1. NaLiTi2O4 in C2/m, (010) surface, 4.4 Å film: LDA density of electronic states g(E) within roughly 0.2 eV on either side of the Fermi level 0.159 states/eV per atom
2. trigonal Cd2 Hg1 S2 Se1(11-20) surface in P3m1, slab thickness = 6.4 Å: HSE06@PBE ionization potential (IP) 6.3 eV
3. monoclinic ordered W0.5Mo0.5Te2 in Cm, two-dimensional (2D) nanosheet, layer number N = 1: LDA ionization potential (IP) 5.1 eV
4. hexagonal B4 Re1 V1(11-20) surface in P-6m2, slab thickness = 8.6 Å: PBEsol density of electronic states g(E) within roughly 0.2 eV on either side of the Fermi level 0.445 states/eV per atom